Simulation summary

With LAK + Landauer transport, we obtain for the Σ75 (7-51)[11-2] symmetric tilt grain boundary in bcc W (remark: the same calculation in r2SCAN missed its lab check) a RA product of 1.47 fΩ m², a 1 − T̄ (T̄ = mean electron transmission probability) of 51.4 % and a Landauer conductance per unit area of 0.3495 ×10¹⁵ S/m².